Simulation summary

- PtAg3 (space group P6_3/mmc, No. 194), started as Cmcm: HSE12+SOC average volume per atom 18.6 Å³ per atom